First-principles data

Compound, Symmetry, Method, Result
RhBa2F8, C2/m, r2SCAN, Ba 5p orbital occupancy per atom 5.9; DOS-weighted average of E − E_VBM over occupied Ba 5p states -9.86 eV; Rh 4d orbital occupancy per atom 6.6; DOS-weighted average of E − E_VBM over occupied Rh 4d states -3.30 eV; F 2p orbital occupancy per atom 5.7; DOS-weighted average of E − E_VBM over occupied F 2p states -3.12 eV
Ga4Pt3Sr2Ge, P-4m2, r2SCAN, Ge 4s orbital occupancy per atom 1.4; DOS-weighted average of E − E_F over occupied Ge 4s states -8.37 eV; Ge 4p orbital occupancy per atom 2.9; DOS-weighted average of E − E_F over occupied Ge 4p states -3.59 eV